Within DFT (r2SCAN), Rh6NbZr (Fm-3m, no. 225) is found to have a shear modulus of elasticity of 142 GPa and a Young's modulus of 358 GPa.

Within DFT (r2SCAN), Ti5Si3N (P63/mcm, no. 193) is found to have an energy width of the hyperbolic regime of 0.00 eV, a chroma √(a*² + b*²) of 2, a CIE 1976 lightness (L*) of 76, an a* of 1, a CIE b* of 1 and a plasma energy (minimum over polarisation directions) of 2.32 eV.

Pd2TlS3 (P-3m1, no. 164) was studied in DFT (r2SCAN), where its shear modulus of elasticity equals 18 GPa and its Young's modulus equals 45 GPa.

Sr5Ga3 (I4/mcm) was studied in DFT (r2SCAN), where its current spin polarization P (majority minus minority) equals 26 %, its lowest intraband plasma frequency over all polarization directions equals 1.39 eV, its free-carrier plasma frequency along the direction where it is highest equals 1.82 eV, its bulk resistivity times mean free path, ρ0λ equals 47.6 10⁻¹⁶ Ω m², its resistivity–mean free path product along the most favorable axis equals 42.8 10⁻¹⁶ Ω m² and its ρ0λ along the worst transport axis equals 61.5 10⁻¹⁶ Ω m².

Within DFT (r2SCAN), the (121) surface of BeCd4Te5 (I-4, no. 82) is found to have a surface formation energy of 0.40 J/m².

rhombohedral bismuth ferrite (R3c, no. 161) (start: r²SCAN) was studied in spin-polarised G0W0 from r²SCAN, where its lowest empty d level relative to the conduction band minimum (G0W0 on top of r²SCAN) equals 0.00 eV.

Hg4MgTe5 (I-4m2, no. 119) was studied in hybrid DFT (HSE06) (remark: k-mesh untested), where its κL along a at room temperature (HSE06, BTE) equals 1.12 W m-1 K-1, its HSE06-BTE κl ∥ b at room temperature equals 1.12 W m-1 K-1, its component of the lattice thermal conductivity tensor along c at room temperature (DFT-HSE06, BTE) equals 0.86 W m-1 K-1, its average lattice thermal conductivity without isotope scattering at room temperature from the Boltzmann transport equation using HSE06 equals 1.04 W m-1 K-1 and its lattice thermal conductivity (LTC) along the highest-LTC direction, HSE06-BTE, 300 K equals 1.12 W m-1 K-1.

Sn3CoFe2 (Cmmm, no. 65) was studied in DFT (r2SCAN), where its mass per unit volume equals 7.99 g cm⁻³, its energy above the lowest-energy combination of other phases equals 167 meV atom⁻¹, its cohesive energy equals 3.89 eV atom⁻¹ and its DOS at the Fermi level equals 0.56 per eV per atom.

GaRh3Zr3 (Cmcm, no. 63) was studied in DFT (r2SCAN), where its ρ(300 K) for 8 nm × 8 nm wire from r2SCAN equals 37.2 uOhm cm.

Within r²SCAN+rVV10, Ni2YSi2 (I4/mmm, no. 139) is found to have a shear modulus of elasticity of 80 GPa and a Young's modulus of 204 GPa.

NaFe4Sb12 (Im-3) (wavelength: 633, thickness: 10) was studied in DFT (r2SCAN), where its plasma energy (minimum over polarisation directions) equals 1.64 eV, its Ep,mid/Ep,max of the three principal plasma energies equals 1, its reflectance (633 nm) equals 57 %, its −ε′/ε″ (633 nm) equals 0.00, its CIE 1976 lightness (L*) equals 80 and its a* equals -1.

TlLa3C (Pm-3m, no. 221) was studied in DFT (r2SCAN), where its mass per unit volume equals 7.29 g cm⁻³, its energy above the lowest-energy combination of other phases equals -1 meV atom⁻¹, its cohesive energy equals 4.72 eV atom⁻¹ and its DOS at the Fermi level equals 0.55 per eV per atom.

Fe5Cu4 (I4/mmm) was studied in DFT (r2SCAN), where its formation energy from the elements equals 0.13 eV atom⁻¹.

Within rev-vdW-DF2, Al4C2SeS (P3m1, no. 156) is found to have a volume per atom of 16.1 Å³/atom.

Within DFT (r2SCAN), the (11-1) surface of GePN3 (P21, no. 4) (remark: may be polar) is found to have a surface formation energy of 1.77 J/m².

Within DFT (r2SCAN), the (010) surface of LiMg3Ga3 (Cmcm) is found to have an electron work function of 3.57 eV.